First-principles data

Gd2S3-type Y2O3, (001) facet, 19.2 Å film | r2SCAN+rVV10 | ionization energy: 4.09 eV
InSnBr3 in R-3, (11-20) facet, 7.8 Å film | WC | ionization energy: 5.22 eV